[OFR2] AgIn3IrPdY3 in P3, neutral In monovacancy (V_In), relative to the pure elements, supercell of 27 atoms (remark: doubtful: it includes the strain energy of another functional's geometry): energy of formation = 1.50 eV
[DFT-r2SCAN] Pd3Ti2 in Cmcm, (110) surface, 13.3 Å thick film: computed E_gap = 0.00 eV
[r²SCAN0] CaCoO8S2 in C2/m, neutral H at an interstitial site (H_i), cell size N_atoms = 36 (remark: doubtful): computed largest gap near EF = 3.155 eV
[DFT (LDA)] Bi2SSr4 in I4/mmm: computed E_gap = 0.36 eV
[rVV10] beta-InSe, In-site Hg (Hg_In), 1/16 substitution (remark: doubtful: the moment doesn't fit the electron count, so bands are partly filled on this k-mesh): total magnetic moment per cell = 0.546 μ_B, maximum spin magnetic moment on a single atom = 0.036 μ_B
[r²SCAN+SOC] AgPt3 in P-6m2, Ag-site Au (Au_Ag), 1/9 substitution (remark: doubtful: it includes the strain energy of another functional's geometry): substitution energy E_sub = 0.07 eV
[SOGGA11] AgAu4Ga2La in R-3m, neutral La interstitial (La_i), cell size N_atoms = 32: electronic DOS in a window of about ±0.4 eV centered on the Fermi energy = 0.411 states/eV per atom
[DFT-r2SCAN] Cu2Sc2Sn in Cmmm, (110) surface, 7.9 Å thick film: WF = 3.29 eV
[TPSSh] F6GaK2Tl in R-3, F-site H (H_F), 1/18 substitution: computed largest gap near EF = 5.207 eV, computed E_gap (HOMO-LUMO) = 5.207 eV
[DFT-HSE06] BGaInP3 in Cm: computed E_gap = 1.18 eV
[r²SCAN+rVV10+SOC] CaZnIn5 in P4/mmm: electronic DOS in a window of about ±0.4 eV centered on the Fermi energy = 0.388 states/eV per atom
[DFT-r2SCAN] A15 V3Pd in Pm-3n, In substituting for V, 1 in 24: electronic DOS in a window of about ±0.4 eV centered on the Fermi energy = 1.149 states/eV per atom
[PET-OMat-S (machine-learned potential)] Cd6S5Se in C222, neutral Cd monovacancy (V_Cd) (next to 4 S), relative to the pure elements, supercell of 24 atoms: energy of formation = 3.94 eV
[DFT-r2SCAN] Ir2Rh7 in P-31m, Fe substituting for Ir, 1 in 6: substitution energy E_sub = -0.15 eV
[DFT-r2SCAN] Mg4Pt5Ti in P4/mmm: electronic DOS in a window of about ±0.2 eV centered on the Fermi energy = 0.417 states/eV per atom
[optB86b-vdW] Ba2IrO4 in I4/mmm, Ir-site Te (Te_Ir), 1/5 substitution (remark: doubtful: it includes the strain energy of another functional's geometry): substitution energy E_sub = -0.99 eV
[rSCAN] FeIn12Os3 in Amm2: electron effective mass = 0.85 m_0
[DFT-r2SCAN] ordered Al0.5Ga0.5 in Amm2, Al-site Si (Si_Al) (next to 8 Al and 2 Ga), 1/15 substitution: substitution energy E_sub = 0.44 eV
[LAK] B2NiO4 in C2/c, O-site Br (Br_O) (site 1 of 2), 12.5% Br doping (remark: not the ground state): total magnetic moment per cell = 3 μ_B, maximum spin magnetic moment on a single atom = 1.416 μ_B
[DFT-PBEsol] CsGaHg2Te4 in I222: heat of formation = -0.39 eV atom⁻¹
[DFT-HSE06] CaInGaF6 in P312, Mg substituting for In, 16.7% Mg: computed largest gap near EF = 4.122 eV, computed E_gap (HOMO-LUMO) = 0.000 eV
[DFT-r2SCAN] ordered K0.75Na0.25NbO3 in Im-3m (remark: doubtful): electron effective mass = 0.41 m_0
[DFT-r2SCAN] B5Ir3Mo2 in Imm2: electronic DOS in a window of about ±0.4 eV centered on the Fermi energy = 0.336 states/eV per atom
[DFT-r2SCAN] PdTlY in P31m, Tl-site Au (Au_Tl), 1/9 substitution: electronic DOS in a window of about ±0.4 eV centered on the Fermi energy = 0.593 states/eV per atom
[PBEsol+SOC] Ni4O5Zn, slab cut parallel to the (001) plane, around 7 Å thick, {110} surface in the parent cubic setting, substitutional Mn on the outermost Ni sites: electronic DOS in a window of about ±0.2 eV centered on the Fermi energy = 0.386 states/eV per atom, maximum spin magnetic moment on a single atom = 4.237 μ_B, magnitude of the largest atomic orbital magnetic moment = 0.122 μ_B
[DFT-r2SCAN] O6Ta3Ti in R-3, neutral Ta interstitial (Ta_i), cell size N_atoms = 40: total magnetic moment per cell = 1 μ_B, maximum spin magnetic moment on a single atom = 0.489 μ_B
[optB88-vdW] Ca3Pt2In3 in P-62m, (10-10) surface, 12.7 Å film (remark: doubtful): electronic DOS in a window of about ±0.2 eV centered on the Fermi energy = 0.546 states/eV per atom
[PET-OMAD-S (machine-learned potential)] Se6TiZr2 in P-31m (remark: doubtful: it includes the strain energy of another functional's geometry): heat of formation = -1.26 eV atom⁻¹
[DFT-PBEsol] Ba3Ir2O9Sr in P-3m1: V/N = 15.4 Å^3/atom
[r²SCAN+SOC] CdCu2S2Se2Sn in Fmm2, Se-site Cl (Cl_Se), 1/8 substitution (remark: doubtful: it includes the strain energy of another functional's geometry): substitution energy E_sub = 0.14 eV
[PBEsol+D3] AgIn4AlSe8 in P-42m, neutral Se vacancy (next to 1 Al and 2 In), 28-atom cell: computed largest gap near EF = 0.439 eV, computed E_gap (HOMO-LUMO) = 0.439 eV
[r²SCAN+SOC] Ag6Al in R-3, (0001) surface, 11.6 Å thick film: electronic DOS in a window of about ±0.2 eV centered on the Fermi energy = 0.334 states/eV per atom